Task: estimate the the study of a defect (r²SCAN, against HSE06's band edges, with one trapped carrier's self-interaction removed) result for copper substituting for zinc in ordered ZnSe₀.₈₇₅S₀.₁₂₅ (F4̄3m).
Answer: defect's formation energy in mid-gap, under the growth that favours it 0.12 eV and defect's formation energy in mid-gap on its cheapest site, under the growth that favours it 0.12 eV

Q: What does r²SCAN+rVV10 give for BaCu₂Al₃ (P6/mmm)?
A: The bulk modulus is 77 GPa.